First-principles data

r²SCAN+rVV10 predicts that Cs2SeBr4 (No. 139) has a zz component of the Cs electric-field-gradient tensor in its principal axis system of -3.49 ×10²¹ V/m², an electric field gradient asymmetry η at the cesium nucleus of 0.00, a magnitude of the Cs quadrupole coupling constant of 0.289 MHz, a highest NQR transition frequency for Cs of 0.062 MHz, a zz component of the Se electric-field-gradient tensor in its principal axis system of -100 ×10²¹ V/m² and an electric field gradient asymmetry η at the selenium nucleus of 0.00.
r2SCAN gives La5Pd2Ge (No. 140) an avg. Bader charge (La) of 1.07 e, an avg. Bader charge (Pd) of -1.70 e and an avg. Bader charge (Ge) of -1.96 e.
r²SCAN shifted to the HSE06 gap predicts that Nb3Sb2Te5 (I-43m) has a n(0) of 4.42, an optical dielectric constant of 19.5, an index of refraction n for 589 nm light of 5.85, a photon energy at which the direct absorption coefficient reaches 1 μm⁻¹ of 1.50 eV, a calculated energy difference ΔE (absorption onset minus band gap) of 0.25 eV and a photon energy at which the direct absorption coefficient reaches 10 μm⁻¹ of 1.66 eV.
r²SCAN+rVV10 gives LiTl3In2I6 (No. 12) a Tl 6s PDOS per atom integrated over occupied states of 2.0, a centroid of the occupied Tl 6s PDOS (E_VBM = 0) of -4.70 eV, a Tl 6p PDOS per atom integrated over occupied states of 1.0, an In 5s PDOS per atom integrated over occupied states of 1.9, a centroid of the occupied In 5s PDOS (E_VBM = 0) of -2.83 eV and an In 5p PDOS per atom integrated over occupied states of 1.0.
r²SCAN+U predicts that double perovskite Ca2NiWO6 has a conduction-band density-of-states effective mass of 2.9 mₑ, a Nc at room temperature of 1.3e+20 cm^-3, a CB1–CB2 separation within the CBM spin channel of 0.03 eV, a hole effective mass mh* of 5.0 mₑ, an effective hole mass for density of states calculations of 8.8 mₑ and a valence-band effective DOS at room temperature of 6.6e+20 cm^-3.
r2SCAN gives La5Rh2Ga (No. 140) a ΔHf of -0.61 eV atom⁻¹.
r²SCAN+rVV10 shifted to the HSE06 gap predicts that K2TcBr2Cl4 (C2/m) has a n (λ = 589 nm, E at 8° to c) of 1.99, a RI at 589 nm (along b) of 1.99 and an index of refraction at 589 nm approximately perpendicular to the bc-plane of 2.13.
r2SCAN predicts that Tl3NbBr2F6 (No. 164) has a conduction-band density-of-states effective mass of 26 mₑ, a Nc at room temperature of 3.2e+21 cm^-3, an energy of the next conduction band above the lowest one of 0.00 eV, a hole effective mass mh* of 0.49 mₑ, an effective hole mass for density of states calculations of 0.49 mₑ and a valence-band effective DOS at room temperature of 8.6e+18 cm^-3.
HSE06 predicts that Li2GaGeS4 (No. 31) has a calculated bandgap energy of 0.00 eV.
r2SCAN predicts that the 121Sb Mössbauer spectrum of Pt8Zn2Sb (No. 12) has a Sb IS vs. InSb of 1.48 mm/s, a Sb quadrupole interaction eQV_zz of 5.42 mm/s, a zz component of the Sb electric-field-gradient tensor in its principal axis system of -12.4 ×10²¹ V/m² and an electric field gradient asymmetry η at the antimony nucleus of 0.41.
r²SCAN+rVV10 gives Pb4O2SCl2 (No. 12) a hole eff. mass (5° from c) of 0.54 mₑ, a b-axis hole effective mass of 0.58 mₑ and a hole effective mass at 5° from the normal to the bc plane of 6.2 mₑ.
r²SCAN+rVV10 gives RbK2Tl2Cl5 (Immm) a zz component of the Rb electric-field-gradient tensor in its principal axis system of 1.53 ×10²¹ V/m², an electric field gradient asymmetry η at the rubidium nucleus of 0.82, a magnitude of the Rb quadrupole coupling constant of 4.93 MHz, a highest NQR transition frequency for Rb of 2.73 MHz, a zz component of the K electric-field-gradient tensor in its principal axis system of 0.41 ×10²¹ V/m² and an electric field gradient asymmetry η at the potassium nucleus of 0.71.